[r2SCAN+rVV10] monoclinic SrGe2Br6 in C2/m: formation energy = -1.35 eV per atom